Calculated properties

the reaction MoO((CH3)3CN)* → MoO* + (CH3)3CN* on Mo(110)
functional: RPBE//rev-vdW-DF2
remark: this method puts whole depositions too far uphill; a ligand is bound by another atom than usual
ΔE_rxn (species adsorbed separately): 0.08 eV

clean (0001) surface of ruthenium, reaction [C2H3O2]* + MoCl5 → Cl* + [C2H3O2]MoCl4* at a full inhibitor layer of acetic acid (bound by AcOH → C2H3O2* + ½ H2; 7.6 per nm²), less one molecule per cell,, 1.57 nm² cell
functional: r2SCAN+rVV10
remark: not checked against measurements
reaction energy to the adsorbed products, relative to the separated reactants: -2.53 eV

amorphous SiO₂ surface bearing 4.1 OH groups per nm², reaction [C5H9O2]* + HfCl4 → Cl* + [C5H9O2]HfCl3 at a full inhibitor layer of pivalic acid (bound by tBuCOOH + OH* → C5H9O2* + H2O; 2.8 per nm²), 1.45 nm² cell
functional: HSE06-D3(BJ)//r2SCAN+rVV10
remark: not checked against measurements; one patch of a glass that a learned potential made; the slab has a lower form
reaction energy to the adsorbed products, relative to the separated reactants: -0.78 eV
ΔE_rxn (separated reactants → separated products): 0.27 eV